{"formula": "diffusion of the pair of substitutional Ru and a vacancy on Ni sites along the Σ5 (310)[001] symmetric tilt grain boundary in CsCl-type NiAl", "xc": "DFT-r2SCAN", "remark": "not checked against measurements", "energy of the defect at the boundary minus that of the same defect in bulk NiAl [eV]": -0.39}
{"formula": "diffusion of the interstitial N along the coincidence interface of NiAl(110) with Si-terminated 3C-SiC(111)", "case": "matched at 10:14 surface cells, rotated by 10.9°, SiC strained by 1.4% and -0.6%", "xc": "DFT-PBEsol", "remark": "the same calculation in r2SCAN missed its lab check; an idealized interface", "energy of the defect at the boundary minus that of the same defect in bulk NiAl [eV]": -2.53}
{"formula": "diffusion of the pair of substitutional S and a vacancy on Ni sites along the coincidence interface of NiAl(110) with N-terminated wurtzite AlN(000-1)", "case": "matched at 8:11 surface cells, rotated by 12.4°, AlN strained by 3.7% and -2.7%", "xc": "DFT-r2SCAN", "remark": "this method missed its lab check; an idealized interface", "energy of the defect at the boundary minus that of the same defect in bulk NiAl [eV]": -3.76}